Formula & System & Functional & Remark & Result \\
\hline
mono-H-terminated Si(100)-(2×1) (one H bonded to each dimer atom) & etch step (*Si)2(*SiH)SiH + H(g) → (*Si)(*SiH)SiH2 + *Si• (H• breaking the Si-Si back bond), surface area of 1.18 nm² per cell & r²SCAN+rVV10 & - & ΔZPE of reaction (separated reactants → product) 0.19 eV \\
Ge monolayer on Si(001)-(2×1), bare except at the reaction site & reaction C(CH3)3* → H* + CH2C(CH3)2(g) (β-hydride elimination; the group's β H atom goes to a surface Ge atom that is two bonds from its site) at the two atoms of one dimer (Ge-C(CH3)3 and Ge-H), A = 2.36 nm² per surface cell & r²SCAN+rVV10 & a state with two lone dangling bonds may have a lower, spin-polarized form; its electronic state is in doubt & ZPE correction to the reaction energy, with separated products as the final state -0.10 eV \\
amorphous SiO2 surface bearing 4.1 OH groups per nm² & reaction O-H* + O-AlCl2* → (O)2AlCl* + HCl (later ligand exchange; following O-H* + AlCl3 → O-AlCl2* + HCl; the grafted Al is bonded to one O and one OH of the surface), A = 1.45 nm² per surface cell & r²SCAN+rVV10 & one patch of a glass that a learned potential made; other bonds change too & ZPE correction to the reaction energy, with separated products as the final state -0.15 eV \\